Simulation summary

GGA-PBEsol run on ordered Hf₀.₅Zr₀.₅SiS [Imma] finished: mean distance from Hf to its 9 nearest neighbours = 2.716 Å